First-principles data

[DFT-PBE] MnGaAlSe₄, 2D slab (remark: doubtful): work function = 3.8 eV
[DFT-PBE] ordered WSe₁.₅Te₀.₅, 2D slab: calculated smallest direct gap = 1.414 eV